| formula | symmetry | system | theory | remark | result |
|---|---|---|---|---|---|
| gas-phase reaction SbCl2(SMe) → SbCl2 + SMe | - | - | ωB97M-V//PBE0-D3(BJ) | not checked against measurements | enthalpy of bond dissociation at 298 K 241.4 kJ mol⁻¹; reaction Gibbs free energy at 298 K and 1 bar 192 kJ mol⁻¹; reaction Gibbs free energy at 500 K and 1 bar 157 kJ mol⁻¹; reaction Gibbs free energy at 700 K and 1 bar 123 kJ mol⁻¹ |
| gaseous InClBr⁺ | - | cation of: bromochloroindium | ωB97M-V//ωB97X-D3(BJ) | - | ground state multiplicity M 1 |
| gaseous Zn(NMe2)(OiPr) | - | - | PBE0-D3(BJ) | - | dipole moment 1.11 D; E(HOMO) -5.82 eV; calculated ΔE_HOMO-LUMO 5.32 eV; ZPE correction to the electronic energy 469.4 kJ mol⁻¹; molar entropy under standard conditions of pressure, 298 K 456 J/(mol K); harmonic frequency of the mode with the highest IR intensity 2956 cm-1 |
| amorphous In-Ga-Zn oxide (In:Ga:Zn = 2:1:1) | - | In atom (bonded to 6 O at 2.05 to 2.45 Å), defect-free, quenched sample 3 | r²SCAN with semicore states | such values missed their lab check, which had only other elements; a learned potential made the glass | quadrupole coupling constant C_Q of ¹¹⁵In 343 MHz |
| interstitial C at the asymmetric 52.2° grain boundary (3 -4 0)/(2 -11 10) (Σ75) in CsCl-type RuAl | - | site ranked 65 of 125 from the most stable by a learned potential, 0.75 solute atoms per nm² | RPBE | not checked against measurements | impurity segregation energy measured from its most stable position in bulk RuAl (negative if trapped) 0.18 eV |
| reactant-complex minimum on the gas-phase potential energy surface for the silylation MoCl4 + Si2H6 → Mo(SiH3)Cl3 + SiH3Cl | - | spin triplet | r²SCAN-D4//ωB97X-D3(BJ) | not checked against measurements | enthalpy minus the summed enthalpies of the isolated reactants, all at 298 K -9.1 kJ mol⁻¹ |
| Al_Ga defect near the interface between amorphous HfO2 and the amorphous InGaZnO4 beneath it | - | 1.0 Å into the a-InGaZnO4 from interface 1 | HISS | one site in one model; shallow levels aren't counted | equilibrium charge state over the entire bandgap of amorphous InGaZnO4 0.00 e |
| α-SnO | - | interstitial silicon (Si_i), chemical potentials referenced to the elemental phases | rev-vdW-DF2 with HSE06 band edges | an unsure finite-size correction; a lower state may be missing; not checked against measurements | formation energy with the Fermi level at midgap 1.58 eV; defect charge state q (E_F at midgap) 1 e |
| amorphous oxide with a metal composition of In:Ga:Zn = 4:2:3 | - | O atom (bonded to 2 In, 1 Ga and 1 Zn at 1.99 to 2.15 Å), quenched structure 4, no defects | LAK on r²SCAN geometries | such values missed their lab check; a learned potential made the glass | ¹⁷O quadrupolar coupling constant C_Q -1.64 MHz |
| Si(100)-(2×1), with one H on each dimer atom | - | reaction Si-H* + HfCp(NMe2)3 → Si-Hf(C5H5)(NMe2)2* + HNMe2 (ligand exchange on a hydrogen-ended surface), 1.18 nm² cell | ωB97M-V//r²SCAN+rVV10 | not checked against measurements | activation energy with respect to the adsorbed reactant 0.78 eV; energy of the transition state above the separated reactants -0.03 eV; activation energy of the reverse reaction starting from the adsorbed products 0.76 eV; E_a,overall incl. desorption (largest energy increase from any state to a later one) 0.78 eV |
| NbCl5 | C2/m | - | optB88-vdW//rev-vdW-DF2 | not checked against measurements; has imaginary modes | Gibbs free energy of formation at 200 °C from solid Nb and Cl2 gas at 1 bar (harmonic approximation) -1.202 eV/atom; Gibbs free energy of formation at 300 °C from solid Nb and Cl2 gas at 1 bar (harmonic approximation) -1.140 eV/atom; Gibbs free energy of formation at 400 °C from solid Nb and Cl2 gas at 1 bar (harmonic approximation) -1.078 eV/atom |
| second intermediate in the aqueous cleavage of the Ge-Cl bond of Ge(OH)3-Cl by water | - | 3 further explicit waters, in pure water, associative path; at this point: adduct | B3LYP-D4/C-PCM | - | Ge-Cl bond distance (bond to the leaving group) 2.500 Å |
| tetragonal (P42/nmc) HfO2 with Sr on 6.25% of the cation sites and compensating vacancies on 3.12% of the O sites | - | clamped to the polar phase's (111) plane at +2% biaxial strain, in its own lowest orientation, one quasi-random Hf30Sr2O62 cell | DFT-LDA | the same calculation in r2SCAN+rVV10 missed its lab check; the tetragonal cell is distorted, and is tetragonal only on average | ⟨ε^S⟩, static relative permittivity 29.3; out-of-plane static dielectric constant (constant strain, fourfold axis ~55° from the surface normal) 22.5; smallest principal static relative permittivity, strain-clamped 21.7; median principal value of the static relative permittivity tensor, constant strain 28.0; maximum principal static dielectric constant, strain-clamped 38.0 |
| molybdenite (MoS2) | P63/mmc | tungsten-for-molybdenum substitution (W_Mo), at the chemical-potential limit giving the lowest formation energy, Δμ(W) = 0 eV, Δμ(Mo) = -0.23 eV (elemental references) | r²SCAN+rVV10 with HSE06 band edges | not checked against measurements | charge-state 0 formation energy (E_F at the VB maximum) -0.03 eV; formation energy with the Fermi level at midgap -0.03 eV |
| decomposition of SiN(CH3)2* into N(CH3)2* and Si* over Ni/Si-terminated NiSi(111) | - | - | RPBE//rev-vdW-DF2 | not checked against measurements | ΔE of reaction with adsorbates at infinite separation -0.48 eV |
| free-standing 2H-WS2 monolayer with an adsorbed Li atom | - | - | rev-vdW-DF2 | a shallow level, mostly set by the cell's size; depends on the cell's size; such values missed their lab check | (0/1+) defect level above the top of the valence band 1.45 eV; (0/1+) defect level below the bottom of the conduction band 0.42 eV; (+1/0) transition level referenced to vacuum -4.48 eV |
| Te on Se's site in free-standing monolayer 2H-WSe2 | - | - | r²SCAN+rVV10 | - | lowest-energy charge state for a mid-gap Fermi level 0.00 e |
| aqueous cleavage of the Si-C bond of Si(OH)3-CH=CH2 (a cluster model of a low-k film, as made or after a plasma) by acid hydrolysis with H3O⁺ | - | direct reaction in 1 M etchant without forming an adduct, 3 extra explicit solvent waters | LC-ωPBE-D3(BJ)/SMD//B3LYP-D4 | this method missed its lab check; probably too high, as the hydronium must stay beside the bond | ΔG of the reactant complex vs. separated reactants (25 °C) 29.4 kJ mol⁻¹; ΔG(TS1) vs. separated reactants (H transfer, 25 °C) 142.9 kJ mol⁻¹; intermediate Gibbs free energy w.r.t. reactants at infinite separation (unbroken bond, 25 °C) 95.9 kJ mol⁻¹; Gibbs energy of the second transition state relative to the separated reactants (Si-O forms and Si-C breaks, 25 °C) 103.9 kJ/mol; Gibbs free energy of the product complex relative to the separated reactants at 25 °C -51.6 kJ mol⁻¹ |
| electron-impact cracking of PHBr2 gas to PBr2⁺ + H + 2e⁻ | - | - | PBE0-D3(BJ)//ωB97X-D3(BJ) | not checked against measurements | thermochemical threshold at 0 K 11.39 eV |
| zinc-blende AlAs | F-43m | titanium-for-aluminum substitution (Ti_Al), charge state +1 | DFT (r2SCAN) | - | distance between Ti and its 4 nearest As neighbours 2.48 Å; stretching force constant between titanium and each of its 4 nearest arsenic atoms 7.3 eV/Å² |
| bare W(110) | - | reaction HfCp2Me2 → Hf(C5H5)2Me* + Me* (HfCp2Me2 = bis(cyclopentadienyl)dimethylhafnium) at a full inhibitor layer of bis(dimethylamino)dimethylsilane (bound by SiMe2(NMe2)2 → SiC4H12N* + C2H6N*; 1.3 per nm²), 1.48 nm² cell, gas at 10 Pa | transition-state theory on rev-vdW-DF2//r²SCAN+rVV10 | not checked against measurements; an unconfirmed saddle; the inhibitors move aside, over an unknown barrier; with estimated vibrations | log10 of the forward rate constant from the adsorbed state (s⁻¹) at 250 °C -9.5 |
| Si3H8* → SiH3SiH2* + SiH3* on Si-terminated Mo3Si(110) | - | - | harmonic transition-state theory on RPBE//rev-vdW-DF2 | an adsorbate has partly split; an earlier saddle may be higher; it probably has a faster way to split | log₁₀(k_−1/s⁻¹), reverse step, per site with θ = 1 for each reacting adsorbate, T = 300 °C 1.3 |
| HCOOH/m-HfO2(-111) (clean surface) | - | molecular adsorption, coverage 0.76 nm⁻² | r²SCAN+rVV10 | at best metastable, as a reacted form is lower in r2SCAN+rVV10 | adsorption-induced deformation energy of the surface 1.64 eV; ΔE_def of the adsorbate 2.55 eV; interaction energy of the deformed adsorbate and surface -5.93 eV; E_ads,nl (nonlocal dispersion part of the adsorption energy) -0.31 eV; adsorption ΔZPE 0.08 eV; top harmonic vibrational wavenumber of the adsorbate 3796 cm-1 |
| Ir | Fm-3m | [010]-oriented step edge on the (100) face, no reconstruction, monolayer-high, from the (301) vicinal surface with 5.8 Å wide terraces | DFT (PBEsol) | the same calculation in r2SCAN+rVV10 missed its lab check | step energy per repeat unit along the edge 562 meV; step energy per unit length 146.4 meV/Å |
| an antiparallel bilayer of HfSe2 on GaSe in AbbA CbA stacking | - | sites lettered from the bottom, anions in capitals, strained to a common lattice | optB86b-vdW | not checked against measurements | potential step (top vacuum minus bottom vacuum) -46.5 mV; interlayer shear mode frequency in the rigid-layer approximation 14.9 cm-1; interlayer breathing frequency ω_LB in the rigid-layer model 26.4 cm-1 |
| the gas-phase oxidative addition Ru(CO)4 + H2O → RuH(OH)(CO)4 | - | - | transition-state theory with Eckart tunneling on r²SCAN-D4//ωB97X-D3(BJ) | the same calculation in ωB97M-V missed its lab check on rates; may be far slower at low pressure | log₁₀ of the rate coefficient in cm³ molecule⁻¹ s⁻¹ at 100 °C in the high-pressure limit -22.2; log₁₀ of the rate coefficient in cm³ molecule⁻¹ s⁻¹ at 200 °C in the high-pressure limit -20.4; log₁₀ of the rate coefficient in cm³ molecule⁻¹ s⁻¹ at 300 °C in the high-pressure limit -19.2; log₁₀ of the rate coefficient in cm³ molecule⁻¹ s⁻¹ at 400 °C in the high-pressure limit -18.2 |
| 4H-SiC | P63mc | vacancy of Si next to interstitial F, 4H polytype, charge -2, spin 1/2, on the quasi-cubic site of Si, about Cs symmetry, nucleus: C with 4 Si at 1.86 to 1.90 Å, 2.86 Å from the atom with the most spin, mean of 2 alike | hybrid DFT (HSE06) | - | smallest-magnitude principal value of the ¹³C hyperfine tensor 12.8 MHz; intermediate-magnitude principal value of the ¹³C hyperfine tensor 12.9 MHz; largest-magnitude principal value of the ¹³C hyperfine tensor 24.6 MHz; core-polarization contribution to the ¹³C isotropic hyperfine coupling constant -3.75 MHz |
| single titanium atom substituted into the molybdenum lattice 2.1 Å beneath the (110) face | - | - | RPBE on rescaled rev-vdW-DF2 geometries | the same calculation in rev-vdW-DF2 missed its lab check on pure metals | substitution energy of Ti for Mo relative to bulk Ti and bulk Mo -0.85 eV; segregation energy relative to the equivalent site 4.4 Å below the surface (negative if this site is favored) 0.00 eV |
| AlHBr2 on the mixed aluminum/scandium-terminated Al3Sc (111) surface | - | - | optB88-vdW//rev-vdW-DF2 | the same calculation in rev-vdW-DF2 missed its lab check; some starts fell apart, so it may be short-lived | adsorbate binding energy (negative = attractive) -1.93 eV; formation energy relative to Al(s), HBr(g) and H2(g) -3.81 eV |
| amorphous InGaZnO4 (cooled at 3 K/ps) | - | Zn atom (bonded to 4 O; 3.81 Å from the defect) at an O vacancy holding one H (charge -1; as H on metal; the missing O was bonded to 1 Ga and 2 Zn; nearest metals Ga at 1.8 Å, Zn at 2.0 Å, Zn at 2.7 Å, Ga at 3.0 Å and Ga at 3.3 Å) | DFT (r2SCAN) | not checked against measurements; a learned potential made the glass; metals trap two of the electrons, and in HSE06 such forms are almost never as stable as charge +1; includes a lasting rearrangement of the glass; without the cell's charged background, about 0.2 eV higher per unit of positive charge; with the core hole its sign may differ | Zn 1s binding energy shift in the initial-state approximation, relative to the Zn mean in the pristine film 0.18 eV; Zn 1s BE shift (initial state only, same atom, defective minus pristine) -0.18 eV |
| the gas-phase ion-pair formation e⁻ + RhCl4 → RhCl3⁺ + Cl⁻ + e⁻ | - | - | ωB97M-V//ωB97X-D3(BJ) | not checked against measurements; a ground state's spin is unsure | thermochemical threshold at 0 K 8.49 eV |
| gaseous SnMeF⁻ | - | doublet, anion of: fluoro(methyl)tin | ωB97X-D3(BJ) | - | r(Sn-C) 2.227 Å; r(Sn-F) 2.043 Å; C–Sn–F angle 92 ° |